Computed values

[rev-vdW-DF2] Y-Sc-Ti-Pt compound YSc₂Ti₃Pt₃ (space group Amm2): electronic DOS in a window of about ±0.4 eV centered on the Fermi energy = 1.007 states/eV per atom
[HISS] ScSb5Se6Te3 (space group Cm), sheet, 2 layers: calculated minimum direct band gap = 0.702 eV
[HISS] V-Al compound V₄Al₃ (space group I4/mmm), (100)-oriented surface, 4.7-Å-thick slab: electronic DOS in a window of about ±0.2 eV centered on the Fermi energy = 0.459 states/eV per atom
[r2SCAN] Mg10LaPd2 (space group P-1), neutral Mg-on-Pd antisite, 26-atom cell, from the pure elements: E_f = 1.34 eV
[SevenNet-l3i5 (machine-learned potential)] Ti₃MoCo₂Si₃ (titanium molybdenum cobalt silicide) (space group Amm2) (remark: without LO-TO splitting): highest phonon wavenumber at q = 0 (without LO–TO splitting) = 424 1/cm
[vdW-DF-cx] NbSe₂Br₂ (space group C2/m), P-for-Se substitution (PSe) (site 1 of 2), substituted fraction x = 1/20: net magnetic moment of the simulation cell (spin only) = 0.998 μB, maximum site-projected spin moment = 0.365 μB
[r²SCAN+SOC] Hf-Cu-In compound HfCu₂In (space group Fm-3m), (110)-oriented surface, 8.9-Å-thick slab (remark: doubtful: it includes the strain energy of another functional's geometry): surface energy = 1.57 J/m^2
[r2SCAN] CdS (cadmium monosulfide) (space group Pmmn), (010)-oriented surface, 12.7-Å-thick slab: calculated minimum direct band gap = 1.954 eV [measured: bulk CdS (wurtzite, P63mc): band gap 2.42 eV (at Γ)]
[r2SCAN] Ta-Ni compound Ta₈Ni (space group I4/mmm), (110)-oriented surface, 6.7-Å-thick slab: electronic DOS in a window of about ±0.2 eV centered on the Fermi energy = 1.238 states/eV per atom
[MACE-MPA-0 (machine-learned potential)] V-Au compound VAu (space group P2₁/m), (010)-oriented surface, 6.9-Å-thick slab (remark: doubtful): surface energy = 1.22 J/m^2
[optB88-vdW] Pt-Ag compound Pt₃Ag₂ (space group I4/mmm), (101)-oriented surface, 8.3-Å-thick slab (remark: doubtful: it includes the strain energy of another functional's geometry): surface energy = 1.59 J/m^2
[PBEsol] Cs-K-Mg-Pb compound CsKMgPb (space group Pm), Sb-for-Pb substitution (SbPb), substituted fraction x = 1/12: energy of substitution = -0.80 eV
[r²SCAN+rVV10] MoTlOI₄ (space group C2) (remark: not the ground state): average layer-to-layer distance = 6.816 Å
[r2SCAN] Nb₂Se (niobium selenide), W-for-Nb substitution (WNb) (13-fold site) in a sheet, substituted fraction x = 1/16: lattice constant a = 3.383 Å, thickness t measured between outermost atomic centres = 7.232 Å, average bond length at the dopant site (13 nearest neighbors) = 2.978 Å, relative variation of the area per atom = -0.536 %
[HISS] Ga₄AlN₂As₃ (space group R3m), neutral As vacancy defect (VAs) (site 2 of 3), cell size N_atoms = 30: electronic DOS in a window of about ±0.4 eV centered on the Fermi energy = 0.091 states/eV per atom
[MACE-MPA-0 (machine-learned potential)] Ni₁₀AlGaAs₂ (nickel aluminum gallium arsenide) (space group I4/mmm): aggregate shear-wave velocity V_S = 2.824 km s⁻¹, Debye temperature Θ_D from the average sound velocity = 408.4 K